DFT results

- Pt-Pd-Cu compound Pt4PdCu7 (space group #164): WC DOS within ~0.4 eV of EF 0.420 states/eV per atom
- Zr-In-Al compound ZrInAl2 (space group #119), (1 0 0) facet, slab thickness = 6.0 Å: HSE06 hybrid DFT (remark: doubtful: it includes the strain energy of another functional's geometry) specific surface energy 1.67 J m-2
- antifluorite Mg2Ge (space group Fm-3m): r2SCAN0 V/N 21.2 Å3/atom
- In3Al4AsSb6 (space group #160), neutral vacant In site (next to 1 As and 3 Sb), supercell size: 42 atoms: PBEsol0 (remark: doubtful) M_tot per cell 0.000 μ_B, highest spin magnetic moment among all atomic sites 0.288 μ_B
- Sc3Cu4Sn2 (space group P31m), Zn substituting for Cu (9-fold site), 1 in 12: DFT (PBEsol) energy of substitution -0.36 eV
- Sc7Ge2Te2 (space group #44), neutral vacant Te site (7-fold site), 33 atoms per supercell, pure elements as reference: DFT-LDA (remark: doubtful: it includes the strain energy of another functional's geometry) formation enthalpy 4.26 eV
- tantalum niobium tungsten carbide Ta2NbWC2 (space group #156), (11-20) facet, slab thickness = 6.2 Å: DFT-LDA DOS within ~0.2 eV of EF 0.798 states/eV per atom
- Ta-Ru compound Ta11Ru (space group #71), (0 0 1) facet, slab thickness = 6.9 Å: r2SCAN meta-GGA specific surface energy 2.80 J m-2
- tausonite (SrTiO3), substitutional Gd on the Ti site, 1/8 substitution: DFT (PBEsol) M_tot per cell 6 μ_B, highest spin magnetic moment among all atomic sites 6.334 μ_B
- ZrTiAs2Te2 (space group Imm2), neutral As-on-Ti antisite, 30-atom cell, from the pure elements: DFT-LDA (remark: doubtful: it includes the strain energy of another functional's geometry) formation enthalpy 3.60 eV
- Ti-Ta-Mo compound TiTa2Mo (space group #71): DFT (PBEsol) minimum optical phonon frequency ω_min at the Γ point (imaginary modes negative) 134.5 1/cm
- fergusonite YNbO4, substitutional Bi on the Y site, 1/4 substitution: r2SCAN meta-GGA a-axis length 7.116 Å, cell parameter along the b axis 11.06 Å, unit-cell parameter c 5.107 Å, average nearest-neighbor distance at the 8-coordinate dopant site 2.426 Å, lattice volume change on a per-atom basis 1.855 %